Calculated properties

According to GGA-PBE, a sheet of γ-GaSe (space group R3m) (1 layer) has an electron affinity of 3.83 eV. Measurements on GaSe (phase not stated) find an electron affinity of 3.35 eV.

According to GGA-PBEsol, a (110)-oriented cubic InN surface (thickness t = 5.3 Å) has an electron affinity of 4.62 eV. In the lab, InN (P63mc) shows an electron affinity of 5.8 eV.

According to GGA-PBE, a (110) surface slab of LaNaO₂ (thickness ~8 Å, Lu replacing the outermost La atoms) has an electron affinity of 2.30 eV.

According to GGA-PBEsol, a (112̄0)-oriented Al₂GaInP₄ surface (space group R3m) (thickness t = 3.9 Å) has an electron affinity of 3.82 eV.

At the GGA-PBE level, a (112̄0)-oriented Al₃As₄B surface (space group R3m) (thickness t = 9.6 Å) shows an electron affinity of 4.34 eV.

According to GGA-PBEsol, a (100)-oriented alpha-O₂Pb surface (thickness t = 10.1 Å) has an electron affinity of 7.55 eV.

At the GGA-PBEsol level, a (112̄0)-oriented BrO₃Rb surface (space group R3m) (thickness t = 12.3 Å) shows an electron affinity of 2.57 eV.

According to PBE+D3(BJ), a two-dimensional crystal of SbScSeTe₂ (space group R3m) (1-layer slab) (remark: doubtful) has an electron affinity of 3.40 eV.